First-principles data

With r2SCAN+rVV10, we obtain for Cs6VP4 (P63mc) a calculated E_gap of 0.0 eV.

Calculations on AgCrZrS4 (Cm) with r²SCAN yield a C11 of 54.7 GPa, a C12 of 26.6 GPa, a C13 of 50.2 GPa, a C22 of 137 GPa, a C23 of 39.8 GPa and a C33 of 102 GPa.

Calculations on Ir4PtAl5 (P4/mmm) with r²SCAN yield a total DOS at the Fermi energy calculated with SOC of 0.17 per eV per atom and a binding energy per atom relative to free atoms (SOC included) of 5.86 eV/atom.

With r²SCAN, we obtain for BaAg5Ga2 (Immm) a mean atoms-in-molecules (AIM) basin volume for Ba of 26.8 Å3, a mean atoms-in-molecules (AIM) basin volume for Ag of 21.7 Å3 and a mean atoms-in-molecules (AIM) basin volume for Ga of 18.1 Å3.